decomposition of surface-bound Ru(CH2CHCHCH2) to surface-bound Ru(CH2CHCCH2) and hydrogen adatom on Ru(10-15) | RPBE//rev-vdW-DF2 (remark: this method puts whole depositions too far uphill) | energy of reaction with all species adsorbed separately 0.24 eV
gas-phase reaction AlH(CF3)⁻ → Al(CF3)⁻ + H | ωB97M-V//ωB97X-D3(BJ) (remark: not checked against measurements) | dissociation energy at 0 K 3.12 eV
reduced-density amorphous InGaZnO4 (ρ = 5.53 g cm⁻³), Zn atom (bonded to 5 O; 3.64 Å from the defect) at an O vacancy holding one H (charge +1; as H on metal; the missing O was bonded to 2 In and 1 Zn; nearest metals In at 2.1 Å, In at 2.1 Å, Zn at 2.7 Å, Zn at 3.6 Å and Zn at 3.6 Å) | r2SCAN meta-GGA (remark: such values missed their lab check; a learned potential made the glass) | ⁶⁷Zn NMR quadrupolar coupling parameter C_Q -14.2 MHz | η (EFG) 0.80
SiHCl* ⟶ SiH* + Cl* at the Si-terminated (011) facet of PtSi (lattice constants b < a < c) | rev-vdW-DF2 (remark: not checked against measurements) | energy of reaction with all species adsorbed separately -0.40 eV